wurtzite GaN (P63mc), As on N's site next to B on Ga's site, charge +1, spin 1/2, about Cs symmetry, nucleus: Ga with 4 N at 1.93 to 2.01 Å, 4.77 Å from the atom with the most spin, mean of 2 alike by HSE06 (remark: the isotropic part lacks core polarization) -> ⁶⁹Ga principal hyperfine coupling constant (smallest in magnitude) 4.42 MHz, intermediate-magnitude principal value of the ⁶⁹Ga hyperfine tensor 5.01 MHz, ⁶⁹Ga principal hyperfine coupling constant (largest in magnitude) 26.5 MHz